Computed values

amorphous Y0.9Ba0.1O0.88N0.38 on 4H-SiC was studied in dielectric-dependent PBE0 (remark: a learned potential made the glass), where its calculated insulator gap equals 3.281 eV. amorphous Ga0.5Si0.5O1.5N0.17 on 4H-SiC was studied in dielectric-dependent PBE0 (remark: a learned potential made the glass), where its calculated insulator gap equals 6.356 eV. amorphous Dy0.8Mg0.2O1.4 on InP was studied in dielectric-dependent PBE0 (remark: a learned potential made the glass; this method failed its lab check; 4f levels left out), where its calculated insulator gap equals 5.422 eV. Within dielectric-dependent PBE0, an amorphous Al0.8Be0.2O1.4/GaN gate stack (remark: a learned potential made the glass) is found to have a calculated insulator gap of 7.332 eV. Within dielectric-dependent PBE0, amorphous In0.6Si0.4O1.7 on GaN (remark: a learned potential made the glass) is found to have a calculated insulator gap of 4.581 eV. amorphous Hf0.5Mg0.5O0.91N0.39 on InGaAs2 was studied in dielectric-dependent PBE0 (remark: a learned potential made the glass; this method failed its lab check), where its calculated insulator gap equals 4.358 eV. amorphous Ga2Si2O7 on GaN was studied in dielectric-dependent PBE0 (remark: a learned potential made the glass), where its calculated insulator gap equals 6.837 eV. Within dielectric-dependent PBE0, an amorphous Zn0.6Si0.4O1.4/GaN gate stack (remark: a learned potential made the glass) is found to have a calculated insulator gap of 5.890 eV. Within dielectric-dependent PBE0, an amorphous Sr0.7Nb0.3O1.45/GaN gate stack (remark: a learned potential made the glass) is found to have a calculated insulator gap of 5.469 eV. Within dielectric-dependent PBE0, amorphous Sc0.8Ga0.2O1.5 on InAlAs2 (remark: a learned potential made the glass; this method failed its lab check) is found to have a calculated insulator gap of 5.778 eV. an amorphous In0.6Pr0.4O1.5/4H-SiC gate stack was studied in dielectric-dependent PBE0 (remark: a learned potential made the glass; 4f levels left out), where its calculated insulator gap equals 3.591 eV. Within dielectric-dependent PBE0, an amorphous TixSi1−xO2 (x = 0.6)/GaN gate stack (remark: a learned potential made the glass) is found to have a calculated insulator gap of 6.119 eV. Within dielectric-dependent PBE0, an amorphous Ta0.6B0.4O2.1/GaN gate stack (remark: a learned potential made the glass) is found to have a calculated insulator gap of 6.449 eV. Within dielectric-dependent PBE0, an amorphous NbTaO5/4H-SiC gate stack (remark: a learned potential made the glass) is found to have a calculated insulator gap of 5.089 eV. Within dielectric-dependent PBE0, amorphous Ba0.6Si0.4O1.2N0.13 on GaSb (remark: a learned potential made the glass; this method failed its lab check) is found to have a calculated insulator gap of 5.182 eV. Within dielectric-dependent PBE0, an amorphous TixSi1−xO2 (x = 0.7)/4H-SiC gate stack (remark: a learned potential made the glass) is found to have a calculated insulator gap of 5.903 eV. Within dielectric-dependent PBE0, an amorphous La0.7Nb0.3O1.8/ML MoS2 gate stack (remark: a learned potential made the glass; this method failed its lab check) is found to have a calculated insulator gap of 5.379 eV. amorphous Ca2Ga2O5 on Si was studied in dielectric-dependent PBE0 (remark: a learned potential made the glass; this method failed its lab check), where its calculated insulator gap equals 5.321 eV. Within dielectric-dependent PBE0, an amorphous B0.5Si0.5O0.39N0.91/GaN gate stack (remark: a learned potential made the glass) is found to have a calculated insulator gap of 6.220 eV. an amorphous Sn0.9Mg0.1O1.9/GaN gate stack was studied in dielectric-dependent PBE0 (remark: a learned potential made the glass), where its calculated insulator gap equals 3.169 eV. Within dielectric-dependent PBE0, an amorphous CaO/4H-SiC gate stack (remark: a learned potential made the glass) is found to have a calculated insulator gap of 4.768 eV. amorphous La0.7Al0.3O1.5 on monolayer WS2 was studied in dielectric-dependent PBE0 (remark: a learned potential made the glass; this method failed its lab check), where its calculated insulator gap equals 5.507 eV. Within dielectric-dependent PBE0, an amorphous B2O3/InGaAs2 gate stack (remark: a learned potential made the glass; this method failed its lab check) is found to have a calculated insulator gap of 10.383 eV. amorphous Al0.9Pr0.1O1.5 on 4H-SiC was studied in dielectric-dependent PBE0 (remark: a learned potential made the glass; 4f levels left out), where its calculated insulator gap equals 6.989 eV. an amorphous Ga0.6Zr0.4O1.7/Si3Ge gate stack was studied in dielectric-dependent PBE0 (remark: a learned potential made the glass; this method failed its lab check), where its calculated insulator gap equals 5.289 eV. an amorphous Nb2Ti2O9/InGaAs2 gate stack was studied in dielectric-dependent PBE0 (remark: a learned potential made the glass; this method failed its lab check), where its calculated insulator gap equals 5.161 eV. Within dielectric-dependent PBE0, an amorphous La0.7Sr0.3O1.35/4H-SiC gate stack (remark: a learned potential made the glass) is found to have a calculated insulator gap of 4.761 eV. Within dielectric-dependent PBE0, an amorphous Al0.9Nb0.1O1.6/ML MoS2 gate stack (remark: a learned potential made the glass; this method failed its lab check) is found to have a calculated insulator gap of 6.923 eV. amorphous Nb0.6Si0.4O1.4N0.6 on GaN was studied in dielectric-dependent PBE0 (remark: a learned potential made the glass), where its calculated insulator gap equals 3.905 eV. an amorphous TixHf1−xO2 (x = 0.8)/ML MoS2 gate stack was studied in dielectric-dependent PBE0 (remark: a learned potential made the glass; this method failed its lab check), where its calculated insulator gap equals 4.806 eV. Within dielectric-dependent PBE0, an amorphous Hf0.5Mg0.5O1.29N0.14/GaN gate stack (remark: a learned potential made the glass) is found to have a calculated insulator gap of 5.290 eV. an amorphous LaPO4/4H-SiC gate stack was studied in dielectric-dependent PBE0 (remark: a learned potential made the glass), where its calculated insulator gap equals 7.495 eV.